r2SCAN predicts that Ga3AsSbP in Cm has an electron band mass of 0.11 m_0.
GLLB-SC gives a sheet of SnO in Pmn21 (3 layers) an electron band mass of 0.39 m_0.
PBE gives a two-dimensional structure of Pb4SO3 an electron band mass of 0.41 m_0.
PBEsol predicts that AlIn3S6 in R3 has an electron band mass of 0.10 m_0.
PBE+D3(BJ) predicts that SnPb2SiCl12 in C2 (remark: doubtful) has an electron band mass of 1.61 m_0.
PBEsol gives Ga2AlInAsPSb2 in Cm an electron band mass of 0.04 m_0.
rev-vdW-DF2 predicts that a two-dimensional structure of W2SSe2Te in Cm (1-layer) has an electron band mass of 0.49 m_0.
PBE+D3(BJ) gives a sheet of SiSSe in P3m1 (1 layer) an electron band mass of 0.25 m_0.